Formula & Case & Method & Density of states within about 0.4 eV of the Fermi level [states/eV per atom] \\
\hline
A15 Cr₃Ge & Sb_Ge defect, 1-in-8 replacement & DFT-r2SCAN & 0.748 \\